Ag6Ni2RhAu3 (Cmmm, No. 65) / HSE06 / theoretical E_gap 0.00 eV